a Ga dangling bond (backed by two As and one O) with Ge in place of the Ga near the interface of Al2O3 on cation-terminated In0.5Ga0.5As(001) (0.3 Å deep in In$_{0.5}$Ga$_{0.5}$As, measured from interface 2, its cation-terminated (001) bottom face adjoining Al$_{2}$O$_{3}$) was studied in HSE06 hybrid DFT (remark: one site in one model), where its net spin moment (charge state 0) equals 0.00 μB, its length of the Ge atom's shortest bond, to O (charge state 0) equals 1.833 Å and its intrinsic atomic orbital (IAO) charge of the Ge atom (charge state 0) equals 0.59 e.
an O vacancy with added H and F near the interface of monoclinic HfO2(001) on amorphous SiO2 (within monoclinic HfO$_{2}$, 0.2 Å away from interface no. 1) was studied in HSE06 hybrid DFT (remark: one site in one model), where its net spin moment (charge state +1) equals 1 μB and its largest Hirshfeld spin of one atom, on Si (charge state +1) equals 0.61 μB.
a C dangling bond (backed by three Si) with added CH3 near the interface of SiO2 on the polar faces of 4H-SiC (0.9 Å into the 4H-SiC from interface 2, the C face, (000-1), of 4H-SiC against SiO2) was studied in HSE06 hybrid DFT (remark: one site in one model; its depth differs with its charge), where its net spin moment (charge state 0) equals 0.00 μB.
an O vacancy near the interface of SiO2 on the polar faces of Al0.25Ga0.75N (1.8 Å into the amorphous SiO2 from interface 2, the N face, (000-1), of Al0.25Ga0.75N against SiO2, at a site bonded to 1 Ga + 1 Si) was studied in HSE06 hybrid DFT (remark: one site in one model), where its net spin moment (charge state 0) equals 0.00 μB and its shortest distance across the vacancy, Si-Ga (charge state 0) equals 2.49 Å.